First-principles data

Q: What does LAK on r2SCAN geometries give for an O atom (bonded to 1 In and 2 Ga; 2.87 Å from the defect) at an O vacancy holding one H (charge +1; as H on metal; the missing O was bonded to 4 In; nearest metals In at 2.2 Å, In at 2.3 Å, In at 2.5 Å, In at 2.5 Å and Ga at 3.5 Å) in amorphous InGaZnO4 with a low mass density of 5.53 g cm⁻³ (remark: such values missed their lab check; a learned potential made the glass)?
A: The NQCC C_Q for ¹⁷O is 5.85 MHz.